Simulation summary

Within rSCAN, TiCoPtAl intermetallic in F222, No. 22 (remark: doubtful: the average over energy may be far from the value at the Fermi level itself, and can even change the other way) is found to have a N(E) within ~0.4 eV of EF of 0.572 states/eV per atom.

ordered Fe2As0.5P0.5 in Imma, No. 74 was studied in DFT (r2SCAN) (remark: not the ground state), where its N(E) within ~0.4 eV of EF equals 0.609 states/eV per atom, its DOS spin polarization near EF equals -40.92 % and its maximum local spin moment equals 2.972 Bohr magnetons.